DFT results

With r²SCAN on r²SCAN+rVV10 geometries, we obtain for the adsorbed product of the step O-Hf(C5H5)(NMe2)2* + H2O → O-Hf(NMe2)2(OH)* + CpH (earlier: HfCp(NMe2)3 binds at O-H and loses NMe2 as HNMe2) on (101)-oriented α-cristobalite SiO2 with a single-silanol surface concentration of 4.9 × 10¹⁴ cm⁻² (coverage = 0.61/nm2) (remark: the product may have lower forms) a change in the vacuum energy level from the adsorbate-free to the adsorbate-covered surface of -0.62 eV.